Computed values

When the O–Ge complex (O(i)–Ge(Y)) in cubic yttrium(III) oxide (charge +2, spin 1/2, on the Y site with 6 O at a mean 2.28 Å, about C1 symmetry, nucleus: Y with 6 O at 2.20 to 2.46 Å, 2.35 Å from the atom with the most spin) is calculated with DFT-HSE06 (remark: the isotropic part lacks core polarization), the isotropic ⁸⁹Y hyperfine coupling a is 4.99 MHz and the axial ⁸⁹Y hyperfine coupling b (A∥ = a + 2b) is 0.20 MHz.
When Ar diffusing interstitially in Ti (titanium) (P63/mmc) ([001] direction, where diffusivity is lowest) is calculated with r2SCAN+rVV10 + harmonic transition-state theory on rescaled r2SCAN geometries and vibrations (remark: not checked against measurements; most of the impurity would be trapped at vacancies, so a measured diffusivity would be lower), the log10 of the diffusivity in m²/s (100 °C) is -20.4, the log10 of the diffusivity in m²/s (400 °C) is -13.9, the log10 of the diffusivity in m²/s (800 °C) is -10.9, the activation energy of diffusion (Arrhenius slope at 400 °C) is 1.08 eV and the log10 of the diffusion prefactor D0 in m²/s (400 °C) is -5.8.
We ran harmonic transition-state theory on RPBE//rev-vdW-DF2 on the reaction HI* → H* + I* on Ru(0001) precovered with 0.6 cymene per nm² (1.59 nm² cell, cymene: p-cymene) (remark: the path may rise further; only an estimate, as no saddle converged) and found that its log10 of the backward rate constant in s⁻¹ (300 °C, per site at unit coverages) is -6.3.
When one impact of a neutral 25 eV H atom on adsorbate-free amorphous Al2O3 (incidence along the surface normal, lateral distance 0.79 Å to the O atom 0.6 Å below the top and 0.88 Å to the Al atom 1.2 Å below the top, slab temperature 0 K, at peak projectile force) is calculated with PBEsol on r2SCAN geometries (remark: not checked against measurements; one trajectory, not a mean; a learned potential made the glass), the potential energy (relative to the slab at rest and the projectile far away) is 10.78 eV.
We ran HSE06 on r2SCAN geometries on a Zn atom (neighbours O at 1.88, 1.92, 1.97 and 2.10 Å; nearest metal Zn at 2.70 Å; 6.42 Å from the defect) at an O vacancy holding one H (charge 0; as H on metal; the missing O was bonded to 1 In and 2 Zn; nearest metals Zn at 1.6 Å, In at 2.1 Å, In at 2.5 Å, Ga at 3.0 Å and Zn at 3.0 Å) in a-InGaZnO (In:Ga:Zn = 1:1:4) (remark: a learned potential made the glass; this form is never the stable one in HSE06) and found that its net s spin on the atom (in its PAW sphere) is 0.001 electrons, its net p spin on the atom (in its PAW sphere) is 0.002 electrons and its net d spin on the atom (in its PAW sphere) is 0.001 electrons.
When an extra Ag atom in amorphous Zr41Si11N48 (relaxed from the largest voids, mean over sites) is calculated with PBEsol on r2SCAN geometries (remark: the same calculation in r2SCAN missed its lab check; a learned potential made the glass; single hops understate the barrier to diffusion), the barrier of the easiest single hop is 0.91 eV and the solution energy at the easiest hop's saddle (against bulk Ag) is 1.78 eV.
When the Sr–Sr complex (Sr(Hf)–Sr(Hf)) in ferroelectric orthorhombic hafnium dioxide (lowest-energy configuration for each charge state) is calculated with DFT-HSE06 (remark: the supercell may bias an open shell's anisotropy; not checked against measurements), the transition level above the valence band top at a hydrostatic volume change of -1.5% (0/-1) is 0.938 eV, the transition level above the valence band top at a hydrostatic volume change of +1.5% (0/-1) is 0.920 eV, the transition level above the valence band top at -2% biaxial strain in the (001) plane (0/-1) is 0.925 eV, the transition level above the valence band top at +2% biaxial strain in the (001) plane (0/-1) is 0.932 eV, the transition level above the valence band top at -1% strain under uniaxial stress along [100] (0/-1) is 0.930 eV and the transition level above the valence band top at +1% strain under uniaxial stress along [100] (0/-1) is 0.921 eV.
When the Sn–Ga complex (Sn(Si)–Ga(Si)) in α-quartz silicon dioxide (lowest-energy configuration for each charge state) is calculated with DFT-HSE06 (remark: the pair may not be bound; not checked against measurements), the lowest principal value of the elastic dipole (positive if it expands the crystal) (charge -1, Fermi level at the valence band top) is 0.4 eV, the middle principal value of the elastic dipole (positive if it expands the crystal) (charge -1, Fermi level at the valence band top) is 3.7 eV and the highest principal value of the elastic dipole (positive if it expands the crystal) (charge -1, Fermi level at the valence band top) is 8.9 eV.
When an isolated slab with 6 metal-atom layers built from bulk ferroelectric Pca21 HfO2 in the (100) orientation (Ba-doped in the second cation plane, 1 Hf replaced and 1 O removed per 1×2 cell of 51 Å², no adsorbates, polar axis c) is calculated with r2SCAN+rVV10 (remark: not checked against measurements; includes a lasting rearrangement of the host), the mean effective coordination number of Ba is 7.2, the mean bond length of Ba is 2.618 Å, the mean Bader charge of Ba is 1.55 e, the shortest distance from Ba to O vacancy is 1.46 Å and the mean change in the bond vectors far from the dopants is 0.03 Å.
We ran DFT-PBEsol on the band of the rock of CH3 bonded to Si (the higher in wavenumber of 2 such; 3 modes per cell) at the reacting site after the step O-H* + SiMe3(NMe2) → O-SiMe3* + HNMe2 on hydroxylated h-La2O3(0001) (10.0 OH nm⁻²) (computational cell 1.2 nm² in area) (remark: not checked against measurements; one of several forms of this termination; the product may have lower forms) and found that its infrared intensity (per cell, field normal to the surface) is 2.7 km/mol.
We ran HSE06//r2SCAN+rVV10 on β-Si3N4(0001) (6.0 OH nm⁻², 6.0 NH nm⁻²) covered with 4.0 nm⁻² of adsorbed HF (periodic surface cell, 1.50 nm² in area) (remark: a rebuilt layer, which a real surface needn't reach; the starting surface has a lower form) and found that its shift of the vacuum level from the unmodified surface (against the potential deep in the slab) is -0.76 eV.
We ran DD-RSH-CAM on Rh at the Y position (Rh(Y)) in Y3Al5O12 garnet (remark: less sure for a partly filled d or f shell; the host's gap may be too wide) and found that its transition level above valence band (-1/-2) is 6.24 eV and its transition level below conduction band (-1/-2) is 1.84 eV.
When an O vacancy near the interface of orthorhombic Hf0.5Zr0.5O2(100) on amorphous Al2O3 (0.1 Å into the amorphous Al2O3 from interface 2, at a site bonded to 2 Al + 1 Hf + 1 Zr) is calculated with DFT-r2SCAN (remark: one site in one model; a lower structure may be missing; the same calculation in HSE06 missed its lab check), the transition level above valence band of orthorhombic Hf0.5Zr0.5O2 (+2/0) is 3.48 eV.
We ran DD-PBE0 on HSE06 geometries on the Zn–Cl complex (Zn(Ga)–Cl(O)) in beta-gallia (C2/m) (charge +1, spin 1/2, on the Ga site with 4 O at a mean 1.84 Å and the O site with 3 Ga at a mean 1.91 Å, about C1 symmetry, nucleus: Zn with 3 O at 1.84 to 1.93 Å and 1 Cl at 2.31 Å, part of the defect, 1.93 Å from the atom with the most spin) and found that its quadrupole coupling eQVzz/h of ⁶⁷Zn is 40.2 MHz and its net spin on the atom (in its Voronoi cell) is -0.002 electrons.
We ran G0W0@ωB97X-D3(BJ)//ωB97X-D3(BJ) on gaseous dioxane (name: 1,4-dioxane) (remark: not checked against measurements) and found that its binding energy of occupied level 13 (counted from the highest, with levels of like energy grouped) is 21.8 eV, its binding energy of occupied level 14 (counted from the highest, with levels of like energy grouped) is 22.7 eV, its binding energy of occupied level 15 (counted from the highest, with levels of like energy grouped) is 25.1 eV, its binding energy of occupied level 16 (counted from the highest, with levels of like energy grouped) is 31.4 eV and its binding energy of occupied level 17 (counted from the highest, with levels of like energy grouped) is 32.5 eV.
When a dangling bond on a Si atom with two Si-Ge bonds and one Si-O bond near the interface of a HfO2/SiO2 gate stack on Si0.75Ge0.25(001) pseudomorphically strained to Si (0.4 Å into the Si0.75Ge0.25 from interface 4, the lower (001) face of Si0.75Ge0.25 against SiO2, total charge +1, reaction: Si-H → bare Si + H on a nearby anion) is calculated with DFT-r2SCAN (remark: one path at one site in one model; the products have a lower arrangement; only H's modes are counted; the same calculation in HSE06 missed its lab check), the zero-point correction to the forward barrier (with hydrogen) is -0.085 eV, the zero-point correction to the forward barrier (with deuterium) is -0.060 eV, the zero-point correction to the reverse barrier (with hydrogen) is -0.168 eV, the zero-point correction to the reverse barrier (with deuterium) is -0.119 eV, the zero-point correction to the reaction energy (with hydrogen) is 0.083 eV and the zero-point correction to the reaction energy (with deuterium) is 0.059 eV.